DFT results

* Er3Sb2Te (P-3m1, #164): PET-OMat-S (machine-learned potential) arithmetic mean of the Voigt and Reuss shear moduli 32.73 GPa, Young's modulus E in the Hill approximation 82.97 GPa, C11 102.7 GPa, C12 30.99 GPa, C13 45.99 GPa, C33 84.09 GPa
* mercury lead selenide (HgPbSe) (P3m1, #156): r²SCAN arithmetic mean of the Voigt and Reuss shear moduli 8.24 GPa, Young's modulus E in the Hill approximation 21.83 GPa, C11 45.84 GPa, C12 20.15 GPa, C13 15.58 GPa
* GaAuBi2 intermetallic (R3m, #160): SevenNet-l3i5 (machine-learned potential) arithmetic mean of the Voigt and Reuss shear moduli 4.12 GPa, Young's modulus E in the Hill approximation 11.97 GPa, C11 45.06 GPa, C12 35.20 GPa, C13 41.77 GPa, C33 56.46 GPa
* vacancy-ordered double perovskite Cs2ZrBr6 (Fm-3m): PET-OMat-S (machine-learned potential) arithmetic mean of the Voigt and Reuss shear moduli 3.67 GPa, Young's modulus E in the Hill approximation 9.62 GPa, C11 12.14 GPa, C12 6.64 GPa, C44 4.45 GPa, ν_VRH 0.311
* CuGeP2 (I-42d, #122): MACE-MPA-0 (machine-learned potential) arithmetic mean of the Voigt and Reuss shear moduli 29.31 GPa, Young's modulus E in the Hill approximation 77.61 GPa, C11 96.12 GPa, C12 66.22 GPa, C13 59.30 GPa, C33 99.03 GPa
* scandium sesquiselenide (Sc2Se3) (R-3, #148): PET-OMat-S (machine-learned potential) arithmetic mean of the Voigt and Reuss shear moduli 29.92 GPa, Young's modulus E in the Hill approximation 74.21 GPa, C11 88.40 GPa, C12 25.97 GPa, C13 29.06 GPa, C33 83.63 GPa
* sodium lanthanum iron oxide (NaLa2FeO6) (R-3, #148): GGA-PBEsol arithmetic mean of the Voigt and Reuss shear moduli 40.02 GPa, Young's modulus E in the Hill approximation 107.3 GPa, C11 182.1 GPa, C12 70.57 GPa, C13 73.74 GPa, C33 209.2 GPa
* CaZn2TeO6 (R3, #146): MACE-MPA-0+D3(BJ) (machine-learned potential) arithmetic mean of the Voigt and Reuss shear moduli 49.25 GPa, Young's modulus E in the Hill approximation 131.1 GPa, C11 218.4 GPa, C12 111.7 GPa, C13 84.93 GPa, C33 176.7 GPa
* ThTl2F6 (P-62m): SevenNet-l3i5 (machine-learned potential) arithmetic mean of the Voigt and Reuss shear moduli 10.03 GPa, Young's modulus E in the Hill approximation 27.94 GPa, C11 53.41 GPa, C12 43.32 GPa, C13 24.12 GPa, C33 104.6 GPa
* Cd4Zn2STe5 (P3m1, #156): Stillinger-Weber (force field) arithmetic mean of the Voigt and Reuss shear moduli 21.51 GPa, Young's modulus E in the Hill approximation 56.32 GPa, C11 80.57 GPa, C12 36.19 GPa, C13 31.38 GPa, C33 83.29 GPa
* In2Ga4AlAsSb6 (Cm, #8): PET-MAD-S 1.6 (machine-learned potential) arithmetic mean of the Voigt and Reuss shear moduli 27.36 GPa, Young's modulus E in the Hill approximation 69.11 GPa, maximum phonon frequency at Γ (simulation cell) 317.6 1/cm, energy relative to the composition-weighted average of Ga6AlAsSb6 and In6AlAsSb6 in their Imm2 forms 7.757 meV per atom, ν_VRH 0.263, empirical Vickers hardness estimate 4.132 GPa
* Ni3InSn2 (P6/mmm): SevenNet-l3i5 (machine-learned potential) arithmetic mean of the Voigt and Reuss shear moduli 34.95 GPa, Young's modulus E in the Hill approximation 94.81 GPa, C11 151.6 GPa, C12 94.84 GPa, C13 75.69 GPa, C33 197.7 GPa